DFT results

Compound	Space group	System	Theory	Remark	Result	lab value
Al2Pd5Pr	No. 139	-	r²SCAN	4f moments left out	net magnetic moment μ 0.00 μB per atom	-
Al2CoZr6	No. 189	compare: mixture	DFT-LDA	-	V_LDA 18.99 A^3/atom; LDA formation energy -0.354 eV/atom; highest LDA on-site magnetic moment 0.00 μB	-
Ag2GeSe2S	Cmc21	-	HSE	-	N_v*K* for holes (HSE06) 1.4; hole mass m_h along the lowest-mass direction with the HSE06 hybrid functional 0.56 mₑ; largest principal hole effective mass (HSE06) 2.22 mₑ; minimum vertical separation between the two highest valence bands near the VBM (HSE06) 0.23 eV; assured valence-band Fermi surface complexity factor N_v*K* from HSE06 1.4; assured HSE06 hole DOS effective mass 1.27 mₑ	-
BiMg2O6As	No. 63	-	r²SCAN+rVV10, without spin-orbit coupling, averaged at 300 K, over all directions	-	average effective mass of holes 3.25 mₑ	-
HfSc16Bi15S48	No. 146	-	r²SCAN	-	formation energy per atom -1.31 eV/atom	-
Ta6Sr3Si4O26	No. 189	-	HSE	-	theoretical min. direct gap 4.70 eV; theoretical energy gap including spin-orbit interaction 4.67 eV; mass per unit volume 5.87 g/cm³; energy above the convex hull of competing phases 4 meV/atom	-
Fe2W	No. 194	-	r²SCAN	-	equilibrium crystal shape (ECS) elongation 1; Wulff shape flatness 1; area fraction of the dominant facet family in the Wulff shape 27 %; weighted surface energy γ̄ (Wulff shape) 2.91 J/m²; ΔE_f (5 nm particle) 0.419 eV/atom; equilibrium morphology sphericity 0.98	-
RuMg3O6	No. 148	double counting: following, kelvin: 600	r²SCAN+DMFT at 600 K	-	DMFT magnetic-ion character of the band-edge states (lesser of the two edge values, 0 if there is no gap or a broad band defines it) 0.00 %	-
thorium disilicide	No. 191	-	r²SCAN	-	mass per unit volume 7.81 g/cm³; energy above the convex hull of competing phases -30 meV/atom; cohesive energy E_c 5.72 eV/atom; density of states at the Fermi level 0.43 per eV per atom	density = 7.828 g/cm³ (hexagonal, X-ray)
Zr8C3O2	C2/m	(10-1) surface	r²SCAN	-	electron work function 3.71 eV	-
SnAg3As7	No. 11	-	HSE	-	theoretical min. direct gap 0.68 eV	-
zinc blende magnesium sulfide	-	-	r²SCAN+rVV10	-	hole self-trapping energy 0.195 eV; self-trapped hole level depth 0.80 eV	-
chalcopyrite-ordered In0.5Ga0.5As	-	-	r²SCAN+rVV10	-	average volume per atom 25.1 A^3/atom	-
ScGeO	No. 129	(001) surface plane	r²SCAN	-	γ_surf 1.06 J/m²	-
Y4GeS3	No. 166	-	r²SCAN	-	formation energy per atom -1.98 eV/atom	-
Pd13Te2	P-1	(010) surface	the study of adsorption in BEEF-vdW (on RPBE's structures)	-	σ_BEEF-vdW(ΔE_ads(H)) 0.09 eV; σ_BEEF-vdW(ΔE_ads(S)) 0.22 eV; BEEF-vdW ensemble standard deviation of E_ads(H) − E_ads(S) 0.18 eV	-
Zr5N3	No. 15	-	r²SCAN	-	mass per unit volume 6.82 g/cm³; energy above the convex hull of competing phases 23 meV/atom; cohesive energy E_c 6.85 eV/atom; density of states at the Fermi level 0.48 per eV per atom	-
PdSb2O6	No. 162	-	r²SCAN	-	maximum local moment m_max 1.37 μB; saturation magnetization 0.00 T; energy by which FM order is favored over the best competing order -36 meV per magnetic atom	-
GdCoSi	P4/nmm	(001) surface	RPBE	-	E_ad of O using RPBE -1.516 eV	-
ZnMgSeS	No. 156	-	HSE	-	net magnetic moment μ 0.00 μB per atom	-
TaCrCa2O6	No. 14	neutral vacant O site (Va_{O}), O-rich	r²SCAN+U	-	energy of formation 6.36 eV	-
LaIrSi3	I4mm	-	r²SCAN	-	formation energy per atom -0.89 eV/atom	-
In3Sc10Te3	No. 189	-	r²SCAN	-	formation energy per atom -0.74 eV/atom	-
CdZn3Te4	R3m	-	HSE	-	theoretical min. direct gap 1.88 eV; theoretical energy gap including spin-orbit interaction 1.57 eV	-